DFT results

## unsupported (100) nanosheet comprising 6 cationic layers of orthorhombic Pca21-Hf0.5Zr0.5O2, polar axis c, Hf and Zr in alternate planes, 1×2 cell, bare, doped with 1 Ta for Hf and 1 N for O per 51 Å² cell, dopants in the second cation layer at the face with the lower vacuum level before doping
r²SCAN+rVV10 results
remark: this method missed its lab check; the doped film is only metastable; the doped film is only metastable with the dopants in the middle
segregation energy from the film's middle (negative if favorable): -0.153 eV per Ta